DFT results

Task: estimate the ωB97M-V//ωB97X-D3(BJ) result for the gas-phase dissociation GeH2F⁻ → GeHF⁻ + H (remark: not checked against measurements).
Answer: D(0 K) 2.93 eV

Task: estimate the r2SCAN+rVV10 result for a freestanding MoS2 monolayer with adsorbed HCl (adsorbed without dissociation, 0.72/nm²).
Answer: Bader charge on the adsorbate (net, positive for electron loss) -0.02 e and vacuum-level change caused by the adsorbate 0.27 eV

Q: What does HSE06-D3(BJ)//r2SCAN+rVV10 give for the reaction O-H* + HfCp(NMe2)3 → O-Hf(C5H5)(NMe2)2* + HNMe2 (HfCp(NMe2)3 = (cyclopentadienyl)tris(dimethylamido)hafnium) at a full inhibitor layer of 1,2,4-triazole (bound by triazole + OH* → C2H2N3* + H2O; 3.4 per nm²), less one molecule per cell, on amorphous SiO2 with 4.1 OH/nm² (1.45 nm² supercell) (remark: not checked against measurements; one patch of a glass that a learned potential made; the slab has a lower form)?
A: The reaction energy before product desorption, relative to the separated reactants is -1.65 eV and the net reaction energy with reactants and products at infinite separation is -0.80 eV.

Task: estimate the DD-RSH-CAM result for interstitial Na in zinc-blende BP in F-43m (remark: a lower state may be missing; this method missed its lab check).
Answer: most positive thermodynamically stable charge state 1 e and lowest stable charge state q 0.00 e

Task: estimate the scalar-relativistic r2SCAN result for the isolated neutral Ca–Cd diatomic system (lowest-energy state found, μ > 0 for Cd(δ+) polarity).
Answer: dipole moment at a separation of 0.25 Å 1.41 D, dipole moment at a separation of 0.3 Å -2.47 D, dipole moment at a separation of 0.35 Å -3.18 D, dipole moment at a separation of 0.4 Å -4.53 D, dipole moment at a separation of 0.45 Å -4.50 D and dipole moment at a separation of 0.5 Å -3.49 D

Q: What does transition-state theory on r2SCAN+rVV10 give for the reaction MoCl5 → MoCl4* + Cl* at a full inhibitor layer of iodoethane (bound by EtI + H* → C2H5* + HI; 4.5 per nm²), less one molecule per cell, on amorphous Al2O3 with 7.2 OH/nm² (cell footprint 1.11 nm², gas pressure set to 10 Pa) (remark: not checked against measurements; a higher saddle may lie on the way; an unconfirmed saddle; one patch of a glass that a learned potential made; the slab has a lower form; with estimated vibrations)?
A: The activation energy of the reaction from the adsorbed state, from the local Arrhenius slope at 400 °C is 0.40 eV, the log10 of the prefactor of the reaction from the adsorbed state in s⁻¹ at 400 °C is 12.0, the common logarithm of the forward reaction rate coefficient (per second, from the adsorbed state) at 400 °C is 9.1 and the log10(forward TOF / s⁻¹) at 400 °C, without the back reaction is 0.9.

Q: What does PBEsol + Landauer transport give for the (011) twin boundary in MnP-type NiSi with interstitial boron (solute coverage of 3.01 nm⁻²) (remark: the same calculation in r2SCAN missed its lab check on pure metals' clean boundaries; may not be converged)?
A: The excess specific resistance relative to the clean boundary is 0.56 fΩ m², the resistance–area product (RA) is 2.34 fΩ m², the average electron reflection coefficient is 57.2 % and the G/A (Landauer) is 0.2441 ×10¹⁵ S/m².

Task: estimate the r2SCAN meta-GGA result for a free-standing 1.9 nm thick (110) film of ruthenium monoaluminide in Pm-3m (9 atomic layers thick, top surface covered by an ordered fluorine overlayer at 7.9 atoms nm⁻², T = 300 K, current ∥ [1-10]) (remark: not checked against measurements).
Answer: ballistic Landauer conductance per unit width at μ − EF = -0.2 eV 22.9 G₀/nm, ballistic Landauer conductance per unit width at μ − EF = -0.1 eV 21.3 G₀/nm, ballistic Landauer conductance per unit width at μ − EF = +0.1 eV 18.3 G₀/nm and ballistic Landauer conductance per unit width at μ − EF = +0.2 eV 16.0 G₀/nm

Q: What does r2SCAN+rVV10 give for an F atom (bonded to Si of the surface) of reacted SiMe3F (split into C3H9Si (on Si) and F (on Si)) on bare Si(100), with buckled dimers (p(2×2)) (coverage 0.85 per nm²) (remark: other products may be lower)?
A: The d(F–Si_surf) is 1.62 angstrom and the perpendicular height above the outermost heavy atom of the adsorbate-free substrate is 1.2 angstrom.

Task: estimate the r2SCAN+rVV10 result for w-GaN:Y with Y at 33.3% of cation sites (cell and ions relaxed to zero stress, single Ga32Y16N48 SQS cell).
Answer: effective coordination number of gallium 3.9, average length of bonds to Ga 1.973 angstrom, effective coordination number of yttrium 4.0, average length of bonds to Y 2.232 angstrom, effective coordination number of nitrogen 3.6 and average length of bonds to N 2.021 angstrom

Q: What does r2SCAN+rVV10 give for the added Hf atom (originally bonded to 6 F) carrying 1 I (the surface has 1 F fewer) on HfF4(100) with a single extra HfF4 formula unit (1.52 nm² surface cell)?
A: The net Bader charge on the Hf atom is 2.79 e, the displacement of the Hf atom toward the vacuum is 0.24 angstrom, the minimum Hf-surface bond length is 2.05 angstrom and the CN of Hf to the surface (remaining bonds, excluding ligands) is 3.

Q: What does DFT (PBEsol) give for rutile TiO2 ((111) film strained 50% of the way to the lattice of IrO2, space group C2/m) (remark: not checked against measurements)?
A: The energy of the strained cell relative to the stress-free cell is 7.4 meV per formula unit, the average in-plane stress σ_avg (> 0 for tension) is -1.2 GPa, the in-plane strain imposed via the basal lattice parameter (positive = tensile) is -1.31 % and the imposed in-plane lattice strain via the c-axis length (+ = tensile) is 3.66 %.

Q: What does r2SCAN meta-GGA give for a free-standing 1.06 nm diameter [0001] nanowire of WC in P-6m2 (24 atoms per repeat, as W12C12, 300 K, current along the wire, by projection on atomic spheres) (remark: magnetic here, unlike the bulk, perhaps spuriously; functionals differ widely on its moments)?
A: The relative contribution of under-coordinated atoms to the ballistic conductance is 67.0 %.

Task: estimate the r2SCAN ΔSCF result for an Al–Na defect pair (Al_Zn–Na_Zn) in wurtzite zinc monoxide in P6_3mc (charge 0, atom: Na with 4 O at 2.16 to 2.23 Å, part of the defect) (remark: such values missed their lab check, which had only other elements).
Answer: Na 1s binding energy minus that of sodium substituting for zinc in charge state -1 0.57 eV, Na 1s initial-state CLS vs. Na_Zn (q = -1) 0.55 eV and final-state contribution to the Na 1s core-level shift relative to Na on the Zn site in charge state -1 0.02 eV

Q: What does r2SCAN+rVV10 give for one He atom in amorphous silicon oxycarbide with 9% C and no H (modelled as Si42C10O64) (at one cell's bottleneck, in a ring of 9 Si and 9 O atoms, centred 2.43 Å from the nearest atom of the undisturbed glass, closest contact He to O 2.46 Å) (remark: the glass is a bond-switching model)?
A: The hop length is 4.6 angstrom, the max. net displacement of a matrix atom in the diffusion jump is 0.0 angstrom, the ΔE‡ for that one hop from the shallower to the deeper site (coarser settings) is 0.09 eV and the barrier height of that single hop above the lower of its two minima, at coarser numerical settings is 0.11 eV.

Q: What does r2SCAN meta-GGA give for a free-standing 1.11 nm thick (111) film of iridium in Fm-3m (5 atomic layers thick, top surface covered by an ordered nitrogen overlayer at 7.8 atoms nm⁻², T = 300 K, current ∥ [10-1]) (remark: not checked against measurements; the adsorbed layer is unstable against desorbing as molecules)?
A: The ballistic conductance normalised to width is 21.0 G₀/nm, the G_ballistic/A is 1.46 ×10¹⁵ S/m², the ratio of ballistic conductance per cross-sectional area to that of the bulk is 0.728 and the conductivity relative to bulk at the same constant relaxation time is 0.473.

Q: What does ωB97M-V//ωB97X-D3(BJ) give for gaseous CoBr(CO)3 (name: bromotricarbonylcobalt)?
A: The contribution of cobalt 3d atomic orbitals to the molecular orbital holding the excess electron in the relaxed anion is 66 %, the contribution of carbon 2p atomic orbitals to the molecular orbital holding the excess electron in the relaxed anion is 12 %, the contribution of bromine 4p atomic orbitals to the molecular orbital holding the excess electron in the relaxed anion is 7 %, the contribution of oxygen 2p atomic orbitals to the molecular orbital holding the excess electron in the relaxed anion is 6 %, the contribution of carbon 2s atomic orbitals to the molecular orbital holding the excess electron in the relaxed anion is 4 % and the RMS radius of the excess-electron orbital in the relaxed anion is 1.5 angstrom.

Task: estimate the transition-state theory on optB88-vdW//r2SCAN+rVV10 result for the reaction [C5HF6O2]* + Ru(tmm)(CO)3 → [C5HF6O2]Ru(tmm)(CO)2* + CO (Ru(tmm)(CO)3 = tricarbonyl(trimethylenemethane)ruthenium) at a full inhibitor layer of hexafluoroacetylacetone (enol) (bound by Hhfac → C5HO2F6* + ½ H2; 2.7 per nm²) on clean Cu(111) (cell footprint 1.48 nm², gas pressure set to 10 Pa) (remark: not checked against measurements; the separated products may be too high; with estimated vibrations).
Answer: kB T² d ln k_des/dT for the gaseous product at 250 °C 0.27 eV and log10 of the desorption rate constant of the gaseous product in s⁻¹ at 250 °C 11.5

Q: What does RPBE on r2SCAN+rVV10 geometries give for one Au atom on free-standing pristine monolayer 1H-WSe2 (remark: not checked against measurements)?
A: The barrier to cross the sheet from its landing position is 5.22 eV.

Task: estimate the transition-state theory on r2SCAN+rVV10 result for the reaction P=O + H2O → P(OH)-OH of one molecule with one P=O bond in BPSG (Si28B6P4O75 model, Si:B:P = 14:3:2) (at a 1.45 Å bond chosen as representative, where the P under attack has four O neighbors at 1.45, 1.56, 1.57 and 1.61 Å and the O of the double bond is bonded to 1 P) (remark: not checked against measurements; the glass is a bond-switching model; no tunnelling or back reaction).
Answer: log10 of the pre-exponential factor in s⁻¹ at 25 °C, including the zero-point contribution 14.4, log10 of the rate constant in s⁻¹ from the pre-reaction complex at 400 °C 2.0, log10 of the rate in s⁻¹, normalized per bond, at the equilibrium gas loading for 1 bar and 400 °C -1.1, log10 of the pre-exponential factor in s⁻¹ at 400 °C, including the zero-point contribution 13.3, log10 of the rate constant in s⁻¹ from the pre-reaction complex at 900 °C 6.5 and log10 of the rate in s⁻¹, normalized per bond, at the equilibrium gas loading for 1 bar and 900 °C 1.6

Task: estimate the ωB97M-V//ωB97X-D3(BJ) result for the gas-phase ligand exchange SnCl4 + SiH2I2 → SnCl3I + SiH2ClI.
Answer: κ_Eck at 100 °C for the highest-lying TS 1, κ_Eck at 200 °C for the highest-lying TS 1, κ_Eck at 300 °C for the highest-lying TS 1 and κ_Eck at 400 °C for the highest-lying TS 1

Q: What does r2SCAN with semicore states give for a Ga atom (bonded to 4 O at 1.79 to 1.92 Å) in amorphous In-Ga-Zn oxide (In:Ga:Zn = 4:1:1) (defect-free, quenched sample 2) (remark: such values missed their lab check; a learned potential made the glass)?
A: The quadrupole interaction constant C_Q of the ⁷¹Ga nucleus is 19.9 MHz.

Task: estimate the scalar-relativistic CCSD(T) result for the isolated neutral Mg–Rh diatomic system (head-on impact, CM-frame energies, lowest electronic state obtained) (remark: not checked against measurements).
Answer: minimum approach distance at an energy of 1000 eV 0.507 angstrom and minimum approach distance at an energy of 3000 eV 0.3376 angstrom

Task: estimate the r2SCAN+rVV10 result for a surface Ru atom (bonded to H and 9 Ru, and to C of the adsorbate; 0.1 Å above the adsorbate-free surface's top heavy atom) beside reacted MeCHO (split into C2H3O (on Ru) and H (on Ru)) on clean Ru(0001) (surface coverage 0.99 nm⁻²) (remark: other products may be lower).
Answer: d(Ru–H) 1.84 angstrom, shortest Ru–Ru bond length 2.67 angstrom, longest Ru–Ru bond length 2.77 angstrom and surface–adsorbate Ru–C bond length 2.02 angstrom